First-principles data

Task: estimate the r2SCAN+rVV10 result for La4BiS3 (I4/mmm).
Answer: total magnetic moment per atom 0.00 μ_B/atom